Within r2SCAN-D4//ωB97X-D3(BJ), the ligand-exchange pathway from AlH(CH<sub>3</sub>)<sub>2</sub> + GeH<sub>4</sub> to AlH<sub>2</sub>(CH<sub>3</sub>) + GeH<sub>3</sub>CH<sub>3</sub> in the gas phase (remark: not checked against measurements) is found to have a reaction enthalpy ΔH<sub>r</sub> (298 K) of 19.8 kJ/mol.
a regular Si-Si bond with added OH near the interface of SiO2 on Si(001) (model 2) (in the silicon, 1.9 Å away from interface 1) was studied in HSE06 hybrid DFT (remark: one site in one model), where its net magnetic moment (spin only) in charge state +1 equals 0.00 μB.
the reaction AlCl* → Al* + Cl* on Al/Rh-terminated RhAl(110) precovered with 5.9 Cl per nm² (periodic surface cell of 1.01 square nanometres) was studied in harmonic transition-state theory on r2SCAN+rVV10//rev-vdW-DF2 (remark: the same calculation in rev-vdW-DF2 missed its lab check on clean surfaces' barriers; any barrier to entering the layer is left out; only an estimate, as no saddle converged), where its common logarithm of the reaction probability per surface collision from the gas phase at 300 °C, layer blocking not included equals 0.0.
Within ωB97M-V//r2SCAN+rVV10, the reaction Hf* + 4 Cl* + 4 iPrOH(g) → Hf vacancy + Hf(OiPr)4(g) + 4 HCl(g) at a top Hf atom (originally bonded to 4 O and 3 Cl) on chlorinated monoclinic HfO2(-111), with 9.2 Cl per nm² (1.31 nm² cell) (remark: r2SCAN+rVV10 missed its lab check on which materials etch; includes the strain of a crowded layer; may include a rearrangement of the surface) is found to have a ΔE<sub>overall</sub> per atom removed of 2.66 eV.
Within RPBE + harmonic transition-state theory on rescaled rev-vdW-DF2 geometries and vibrations, inward diffusion of N at the Ti(0001) surface (1.9 N atoms/nm², from its most stable site on the surface to that up to 2.15 Å deep) (remark: the same calculation in rev-vdW-DF2 missed its lab check; magnetic, but relaxed without spin) is found to have a log₁₀(k/s⁻¹) at 200 °C of 5.5, a log₁₀(k/s⁻¹) at 300 °C of 6.8 and a log₁₀(k/s⁻¹) at 400 °C of 7.7.
Within rev-vdW-DF2, the band of the symmetric stretch of H bonded to Ru and Si (mixed with the antisymmetric stretch of H bonded to Ru and Si; one mode per cell) at the reacting site after the step Si-H* + Ru(EtCp)(dmpd) → Si-Ru(EtCp)* + Hdmpd (dmpd = 2,4-dimethylpentadienyl) on H-terminated Si(100)-(2×1) (one H per dimer atom) (slab model with a cell area of 1.2 nm²) (remark: not checked against measurements; the product may have lower forms) is found to have an infrared intensity I<sub>⊥</sub> (per cell, field perpendicular to the surface plane) of 6.3 km/mol.
Interstitial Fe in cubic BAs (F-43m) (charge +1, 3 unpaired electrons, no free-carrier scattering, 1e20 defects/cm³) was studied in r2SCAN + T-matrix and Boltzmann transport (remark: this method missed its lab check on dopants that give free carriers; leaves out scattering by the defect's spin or reorientation; rough, as its electronic state depends on the k-points), where its κ<sub>L</sub> reduction at 300 K equals 91 % and its thermal resistivity increment ΔW (300 K) equals 6.6 m K/kW.
the reaction [La(H<sub>2</sub>PO<sub>4</sub>)(H<sub>2</sub>O)<sub>8</sub>]²⁺ + H<sub>2</sub>PO<sub>4</sub>⁻ ⇌ [La(H<sub>2</sub>PO<sub>4</sub>)<sub>2</sub>(H<sub>2</sub>O)<sub>7</sub>]⁺ + H<sub>2</sub>O in aqueous solution (ligand, in any protonation state: phosphate) was studied in ωB97M-V/C-PCM//B3LYP-D4 with no outer waters (remark: the same calculation in ωB97M-V/SMD missed its lab check), where its log10 K<sub>assoc</sub> at T = 25 °C equals 9.5.